{"compound": "Nb6Ga2C", "space_group": "P4/mmm", "method": "DFT-PBEsol", "average DOS within approximately ±0.2 eV of the Fermi level [states/eV per atom]": 0.642, "Voigt–Reuss–Hill shear modulus [GPa]": 55.66, "E_VRH [GPa]": 152.2, "C11 [GPa]": 280.9, "C12 [GPa]": 147.4, "C13 [GPa]": 143.9}
{"compound": "D022 TaAl3", "space_group": "I4/mmm", "system": "+1% biaxial strain in the (001) plane", "method": "SCAN", "average DOS within approximately ±0.2 eV of the Fermi level [states/eV per atom]": 0.155, "mean carrier speed at the Fermi energy [10⁵ m/s]": 3.288, "E(ε) − E(0) [meV per atom]": 3.271, "half-trace of the in-plane stress tensor (compression negative) [GPa]": 3.213}